Calculated properties

Compound, Case, Functional, Remark, Result
zinc-blende AlSb, "Fe at an interstitial site (Feᵢ), best-case growth conditions for incorporation, μ_Fe = -0.1 eV with the elemental standard state as zero", r2SCAN+rVV10 with HSE06 band edges, a lower state may be missing; not checked against measurements, "formation energy (charge +1, Fermi level at VBM) 1.35 eV; formation energy (charge 0, Fermi level at VBM) 2.29 eV; formation energy (charge -1, Fermi level at VBM) 3.92 eV; formation energy (charge -2, Fermi level at VBM) 6.29 eV; formation energy (charge -3, Fermi level at VBM) 8.29 eV; energy of defect formation with the Fermi level at the gap centre 2.23 eV"
an adlayer of Cp on Si-terminated C54-TiSi2(111), 1.36 nm² cell, r2SCAN+rVV10//rev-vdW-DF2, not checked against measurements, "ΔEf per adsorbate at 1.5 nm^-2 vs. CH₄(g) and H₂(g), mean 6.21 eV; ΔEf per adsorbate at 2.2 nm^-2 vs. CH₄(g) and H₂(g), mean 6.31 eV; ΔEf per adsorbate at 2.9 nm^-2 vs. CH₄(g) and H₂(g), mean 6.35 eV; ΔEf per adsorbate at 3.7 nm^-2 vs. CH₄(g) and H₂(g), mean 6.41 eV; ΔEf per adsorbate at 4.4 nm^-2 vs. CH₄(g) and H₂(g), mean 6.51 eV"